DFT results

Crystal, System, Theory, Remark, Formation energy relative to the as-built neutral site at charge +2 [eV], Formation energy relative to the as-built neutral site at charge +1 [eV], Formation energy relative to the as-built neutral site at charge 0 [eV]
normally bonded Si-Si pair close to the interface in SiO2-on-Si(001) model 3, "1.6 Å into the Si from interface 1, at a site bonded to 1 O + 3 Si, Fermi level at the VBM of Si", HISS, one site in one model; not checked against measurements, 0.87, 0.88, 0.00